Calculated properties

DFT (PBEsol) gives Ba3CaSn2Bi2 (Fmmm) a D(E) averaged from about 0.4 eV below to about 0.4 eV above E_F of 0.525 states/eV per atom, a VRH shear modulus G of 20.07 GPa, a polycrystalline Young's modulus (Hill) of 50.27 GPa, a highest zone-center phonon frequency of the computed cell of 135.9 cm-1, a Poisson's ratio (Hill) of 0.252 and a v_L (polycrystal) of 2.993 km s⁻¹. HSEsol+SOC predicts that TiRe3S5Te3 (P3m1, #156) has a D(E) averaged from about 0.4 eV below to about 0.4 eV above E_F of 0.507 states/eV per atom. HSEsol predicts that the nickel palladium zinc arsenide NiPdZn2As2 (P-4m2, #115) has a D(E) averaged from about 0.4 eV below to about 0.4 eV above E_F of 0.237 states/eV per atom. DFT (PBEsol) predicts that the platinum cobalt germanide PtCo3Ge2 (P4mm, #99) has a D(E) averaged from about 0.4 eV below to about 0.4 eV above E_F of 1.025 states/eV per atom, a spin polarisation in the vicinity of the Fermi level of -59.58 %, a highest zone-center phonon frequency of the computed cell of 341.4 cm-1 and a maximum local spin moment of 1.291 μB. r2SCAN-L gives CdGeAs2 (C2) a D(E) averaged from about 0.4 eV below to about 0.4 eV above E_F of 0.201 states/eV per atom. AM05 gives AgCuZn2 intermetallic (Pmmn, #59) (constrained to the PdCuZn2 lattice) a D(E) averaged from about 0.4 eV below to about 0.4 eV above E_F of 0.247 states/eV per atom. DFT (LDA) gives In2Ge2ScGaTe6 (C2, #5) a D(E) averaged from about 0.4 eV below to about 0.4 eV above E_F of 0.323 states/eV per atom. r2SCAN+rVV10 predicts that the scandium tin oxide Sc2SnO2 (I4/mmm, #139) has a D(E) averaged from about 0.4 eV below to about 0.4 eV above E_F of 0.139 states/eV per atom.